First-principles data

N1 Ti1 by RPBE -> density of states within about 0.4 eV of the Fermi level 0.417 states/eV per atom
Mo1 N1 in P63/mmc, hexagonal, (11-20) face, thickness t = 7.2 Å by PET-OMat-S (machine-learned potential) -> surface energy 2.1 J/m²
ordered NbW0.5Mo0.5S4 in Pmm2, orthorhombic, Fe_{Mo} center, sublattice concentration 1/4 by SevenNet-0 (machine-learned potential) (remark: doubtful: it includes the strain energy of another functional's geometry) -> substitution energy 2.3 eV
Al1 O4 Ta1 in Cmmm, orthorhombic, W_{Ta} center, sublattice concentration 1/4 by PBEsol (remark: doubtful) -> largest spin moment on one atom 0.528 μB
ordered Cd0.6Hg0.4Se0.4Te0.6 in R3m, rhombohedral by PBEsol -> bulk modulus 45 GPa
Mo1 S4 Zr1 in P-6m2, hexagonal, Bi_{S} center (next to 3 Mo), sublattice concentration 1/16 by PBE+D3(BJ) -> substitution energy 1.7 eV
CaCdAsBr in P-6m2, (11-20) surface, 9.6 Å film by PBE (remark: doubtful: it includes the strain energy of another functional's geometry) -> surface energy 0.0 J/m²
Nb2VSi6 in C222, neutral Nb vacancy, 36-atom cell by PBEsol -> density of states within about 0.4 eV of the Fermi level 0.357 states/eV per atom
As1 Ga6 In6 P9 Sb2 in Pm, monoclinic by PET-OMat-S (machine-learned potential) -> shear modulus (Hill average) 33.23 GPa, Young's modulus (Hill average) 83.79 GPa, highest zone-centre vibration of the computed cell 336.9 cm⁻¹, energy of mixing from In2Ga2P3As and In2Ga2P3Sb in the Pmm2 structure 2.690 meV/atom
Th2Ga in I4/mcm, neutral Ga vacancy, 24-atom cell, Th-rich by PBEsol -> formation energy 0.9 eV
N2 W1 Zr1 in P-6m2, hexagonal, V_{N}^0 center (next to 3 W and 2 Zr), 32-atom host supercell, chemical potentials taken from the elemental phases by PBEsol -> formation energy 1.7 eV
ordered In0.5Ga0.5Se in Pm, monoclinic, atomically thin sheet, 1-layer slab by HSE06@PBE -> calculated smallest direct gap 2.561 eV
ordered Cd0.5Hg0.5S in Pmn21, orthorhombic, (100) face, thickness t = 6.3 Å by PBE -> surface energy 0.2 J/m²
Cu1 Ga1 O1 S1 in P3m1, trigonal, (11-20) face, thickness t = 5.2 Å by PBEsol+D3(BJ) (remark: doubtful: it includes the strain energy of another functional's geometry) -> surface energy 0.8 J/m²
As1 Ir2 S2 Sb1 in P21, monoclinic, (001) face, thickness t = 5.9 Å by PET-OMAD-S+D3(BJ) (machine-learned potential) -> surface energy 1.8 J/m²
ordered Hf1.5Zr1.5CN2 in Pm, monoclinic by PBEsol -> density of states within about 0.4 eV of the Fermi level 0.268 states/eV per atom, energy of mixing from Hf3CN2 and Zr3CN2 in the P21/m structure 3.737 meV/atom
wurtzite BN, (10-10) face, thickness t = 15.5 Å by PBE -> electron affinity 2.6 eV [lab value: BN (cubic, F-43m): electron affinity -0.3 eV]
W3MoS4Te4 in Pm, P substituting for S (site 2 of 4), 1 in 8 by LDA (remark: doubtful: it includes the strain energy of another functional's geometry) -> substitution energy 1.2 eV
In6 S1 Se2 Te3, atomically thin sheet by PBE (remark: doubtful) -> ionization potential 5.6 eV
Ge in Cmcm, orthorhombic, (001) face, d_slab = 13.2 Å, hydrogen termination by HSE06@PBE (remark: doubtful: the k-points may have missed a band edge, or a crossing of bands) -> electron affinity 3.6 eV
Na3As-type Na3P, (0001) face, thickness t = 17.7 Å by PBE+D3(BJ) -> electron affinity 2.2 eV
LiNbO3-type MgSiO3, V_{Mg}^0 center, 40-atom host supercell, chemical potentials taken from the elemental phases by PBEsol -> formation energy 8.3 eV
ordered GeSb2Se0.5Te3.5 in Cm, monoclinic, atomically thin sheet, 1-layer slab by rVV10 (remark: doubtful) -> ionization potential 5.3 eV
In1 W3 in Fm-3m, cubic by PBE -> formation energy 0.6 eV per atom
CdI2-type PtSe2 by r2SCAN -> density of states within about 0.2 eV of the Fermi level 0.195 states/eV per atom, mean Fermi velocity 4.650 10⁵ m/s
Cu1 O4 Se1 in Cmcm, orthorhombic by MACE-MPA-0 (machine-learned potential) -> formation energy -0.7 eV per atom [lab value: Cu1 O4 Se1 (phase not stated): formation enthalpy -480.33 kJ/mol (single crystal, 298 K, solution calorimetry)]
ordered CdSe0.8S0.2 in F222, orthorhombic by Stillinger-Weber (force field) -> volume 27 Å³ per atom
ordered Mg0.75Zn0.25O in P4/mmm, tetragonal by PBE -> lattice constant a 3.022 Å, lattice constant c 8.538 Å, density 4.308 g/cm³, mean distance to the nearest neighbour 2.124 Å, shortest distance between two atoms 2.107 Å
O6 Si2 Sn1 in C2, monoclinic, V_{Sn}^0 center, 36 atoms/cell by HSE06@PBE -> calculated gap between filled and empty levels 2.670 eV, net spin moment of the cell 4 μB, largest spin moment on one atom 0.481 μB
N2 Ta1 W1 in P-6m2, hexagonal, (11-20) face, thickness t = 8.7 Å by PBEsol -> density of states within about 0.2 eV of the Fermi level 0.357 states/eV per atom
Cd in Fm-3m, cubic, (111) face, thickness t = 12.6 Å by PBE -> density of states within about 0.2 eV of the Fermi level 0.356 states/eV per atom
Cd1 P1 Se3 in R-3, rhombohedral, atomically thin sheet, 1-layer slab by PBE0@PBE -> calculated smallest direct gap 3.227 eV